First-principles data

When a slab model of the cubic HfO₂ (110) surface (Fm-3m, free-standing, 8 cation layers) (with 2 H2O taken up on each face per 36 Å² cell) is calculated with r²SCAN on r²SCAN+rVV10 geometries (remark: not checked against measurements), the polymorph energy of the bulk from which the slab was cut, measured from the monoclinic (P21/c) bulk is 233.2 meV per cation.
When a vacuum-separated ZrO₂ (110) slab containing 6 cation planes and constructed from the tetragonal structure (space group P42/nmc) (indexed on a 3.6 × 3.6 × 5.2 Å cell, with 1 HCl taken up on each face per 26 Å² cell) is calculated with one-shot HSE06 on r²SCAN+rVV10 orbitals and geometries (remark: not checked against measurements), the polymorph energy of the bulk from which the slab was cut, measured from the monoclinic (P21/c) bulk is 96.6 meV per cation.